Simulation summary

hydroxylated α-cristobalite SiO2(101) (single silanols, 4.9 OH/nm²), band of the bend of OH bonded to La and Si (mixed with the Si-O stretch of OH bonded to La and Si; the 3rd highest in wavenumber of 3 such; one mode per cell) at the reacting site before the step La-O-H* + Hf(NMe2)4 → La-O-Hf(NMe2)3* + HNMe2 (earlier: LaCp3 binds at O-H and loses Cp as CpH, then H2O replaces the grafted group's Cp with OH, releasing CpH (twice)), 1.6 nm² cell by r2SCAN+rVV10 (remark: not checked against measurements; other bonds also changed, which the equation doesn't show) => IR intensity per cell from the dynamic dipole normal to the surface 0.9 km/mol